Simulation summary

Within ωB97X-D3(BJ), gaseous LaH(NMe2)2⁺ (doublet, cation of: bis(dimethylamido)hydridolanthanum) is found to have a lowest Hirshfeld spin population of any NMe2 ligand of 0.08 and a highest dimethylamido-group spin population (Hirshfeld) of 0.93.